Within PBE, In2GaAl3N6 (space group P31m) (P31m order with 33% unlike pairs) is found to have a hole conductivity effective mass (directional harmonic mean) of 0.609 m_e and a total energy with respect to the P31m configuration with 67% unlike-atom pairs of 12.25 meV per atom.
Within PBE, MgMnSe2 (space group R3m, #160) (remark: not the ground state) is found to have a hole conductivity effective mass (directional harmonic mean) of 0.324 m_e and a largest local spin magnetic moment μ_spin of 4.244 μB.
Pb2SnI6 (space group P3m1) (+3% biaxial strain in the (0001) plane) was studied in rev-vdW-DF2 (remark: doubtful), where its hole conductivity effective mass (directional harmonic mean) equals 1.780 m_e.
Within PBEsol, MgCaO2 (space group R-3m) (+2% biaxial strain in the (11-20) plane, other dimensions held) is found to have a hole conductivity effective mass (directional harmonic mean) of 0.858 m_e, a strain energy of 8.273 meV per atom and a mean in-plane normal stress in the tension-positive convention of 5.922 GPa.
MgSiO3 (space group C2/m, #12) (ε_biax = +4.5% in the (001) plane, all other strains zero) was studied in PBE (remark: doubtful), where its hole conductivity effective mass (directional harmonic mean) equals 3.089 m_e.
Within PBE, Pb2LiO6I (space group Fm-3m, #225) (remark: doubtful) is found to have a hole conductivity effective mass (directional harmonic mean) of 1.765 m_e.
Within PBEsol, ZnTlGaO4 (space group R3m) (at 4.5 GPa) (remark: doubtful) is found to have a hole conductivity effective mass (directional harmonic mean) of 0.665 m_e.
Within PBE, Zn2CdGa2GeO8 (space group Cm) (-1.5% uniaxial strain along [010]) (remark: doubtful) is found to have a hole conductivity effective mass (directional harmonic mean) of 2.170 m_e.
Within PBE, Zn3SiO5 (space group P4/nmm, #129) (+0.5% (001) biaxial strain) (remark: doubtful) is found to have a hole conductivity effective mass (directional harmonic mean) of 1.465 m_e.
Within revPBE, TiHfSr2O6 (space group Pmm2, #25) (+0.75% axial strain in the [100] direction) (remark: doubtful) is found to have a hole conductivity effective mass (directional harmonic mean) of 1.329 m_e.
In2GaAlN4 (space group Cm) was studied in AM05, where its hole conductivity effective mass (directional harmonic mean) equals 0.250 m_e.
Zr2LaRbO6 (space group P4/mmm, #123) was studied in PBE (remark: doubtful), where its hole conductivity effective mass (directional harmonic mean) equals 1.764 m_e.